KAu(IO3)4 [P1] by r²SCAN -> ⟨V_Bader⟩(K) 19.4 Å³, ⟨V_Bader⟩(Au) 19.2 Å³, ⟨V_Bader⟩(I) 16.8 Å³, ⟨V_Bader⟩(O) 16.0 Å³
Ir3SiZr2 [R-3m] by r²SCAN -> ⟨V_Bader⟩(Zr) 13.2 Å³, ⟨V_Bader⟩(Ir) 19.9 Å³, ⟨V_Bader⟩(Si) 10.9 Å³
SrAuZn [Pnma] by r²SCAN -> ⟨V_Bader⟩(Sr) 19.3 Å³, ⟨V_Bader⟩(Au) 31.9 Å³, ⟨V_Bader⟩(Zn) 19.8 Å³
AlCuHf [Imm2] by r²SCAN -> ⟨V_Bader⟩(Hf) 15.4 Å³, ⟨V_Bader⟩(Cu) 20.4 Å³, ⟨V_Bader⟩(Al) 13.0 Å³
Cl2Cs2N2O6Pb [I4_1/amd] by r²SCAN -> ⟨V_Bader⟩(Cs) 37.6 Å³, ⟨V_Bader⟩(Pb) 22.0 Å³, ⟨V_Bader⟩(N) 5.4 Å³, ⟨V_Bader⟩(Cl) 32.6 Å³, ⟨V_Bader⟩(O) 15.8 Å³
ErRh2Ge2 [I4/mmm] by r²SCAN -> ⟨V_Bader⟩(Er) 15.9 Å³, ⟨V_Bader⟩(Rh) 18.4 Å³, ⟨V_Bader⟩(Ge) 16.5 Å³
Br7Hg2K2Rb [I4/mmm] by r2SCAN+rVV10 -> ⟨V_Bader⟩(Rb) 31.1 Å³, ⟨V_Bader⟩(K) 24.2 Å³, ⟨V_Bader⟩(Hg) 20.2 Å³, ⟨V_Bader⟩(Br) 40.0 Å³
Sc2ZrCu9 [R-3m] by r²SCAN -> ⟨V_Bader⟩(Sc) 11.3 Å³, ⟨V_Bader⟩(Zr) 15.5 Å³, ⟨V_Bader⟩(Cu) 14.6 Å³